DFT results

the reaction TiCl4* + AlCl2* → AlCl3* + TiCl3* on Al-terminated Al3Ti(110)
functional: harmonic transition-state theory on rev-vdW-DF2
remark: this method missed its lab check on barriers
200 °C forward rate constant per site at unit coverages, log10(k/s⁻¹): 8.5
300 °C forward rate constant per site at unit coverages, log10(k/s⁻¹): 9.2
400 °C forward rate constant per site at unit coverages, log10(k/s⁻¹): 9.7
log10 of the reverse reaction rate per site in s⁻¹ at unit coverages and 300 °C: 10.6

SiFI3 adsorbed on the (110) facet of tetragonal-phase MoSi2 terminated by molybdenum and silicon
functional: rev-vdW-DF2
remark: this method missed its lab check on binding energies
harmonic ΔG_ads at 200 °C, 10 Pa: -1.77 eV
harmonic ΔG_ads at 300 °C, 10 Pa: -1.49 eV
harmonic ΔG_ads at 400 °C, 10 Pa: -1.22 eV

grain boundary diffusion of Cd along the Σ5 (210)[001] symmetric tilt grain boundary in fcc Cu
functional: DFT-PBEsol
remark: the same calculation in r2SCAN missed its lab check
energy difference between substitutional Cd and the most stable state of Cd there: 0.07 eV
ΔE(Cd_Cu–V_Cu) vs. the lowest-energy Cd configuration there: 0.00 eV

sellaite (magnesium difluoride), Sn-for-Mg substitution (Sn_Mg)
functional: DD-RSH-CAM
remark: the host's gap may be too wide
(+2/0) thermodynamic transition level above the valence band edge: 8.05 eV
(+2/0) thermodynamic transition level below the conduction band edge: 6.15 eV
(0/−1) thermodynamic transition level above the valence band edge: 12.18 eV
(0/−1) thermodynamic transition level below the conduction band edge: 2.02 eV
(−1/−2) thermodynamic transition level above the valence band edge: 12.91 eV
(−1/−2) thermodynamic transition level below the conduction band edge: 1.30 eV